First-principles data

crystal	space group	system	functional	remark	result
TaCl₅···(CH₃)₂NNH₂ reactant complex on the gas-phase protonolysis pathway to Ta(CH₃N(CH₃)NH)Cl₄ + HCl	-	singlet spin state	PBE0-D3(BJ)//ωB97X-D3(BJ)	not checked against measurements	relative enthalpy ΔH at 298 K (isolated reactants taken as zero) -110.6 kJ/mol
InGaZnO4	P2/m	Os on Ga's site, with its cations ordered, in its lowest form at each charge	DD-r2SCAN	the spin is unsure; not checked against measurements	lowest eigenvalue of the elastic dipole tensor in charge state +1, with the Fermi level at the VBM (positive for lattice expansion) 5.5 eV; intermediate principal value of the elastic dipole tensor (positive = expansive) for charge state +1, Fermi level at the VBM 5.7 eV; highest principal component of the elastic dipole tensor, P_max (charge state +1, Fermi level at the valence band maximum, positive for expansion of the host) 10.7 eV